Calculated properties

[WC] Mg2Rh3In in Cmmm: electronic density of states near the Fermi level (within about 0.2 eV) = 0.418 states/eV per atom
[DSH] AgBGeO4 in I-4: calculated band gap = 5.52 eV
[HSE] NbIrTiAl in F-43m, in the NbIrCuAl lattice: calculated band gap = 0.00 eV
[MACE-MPA-0 (machine-learned potential)] TiCo2Ni in Cmmm: maximum phonon frequency at Γ (simulation cell) = 290.4 cm-1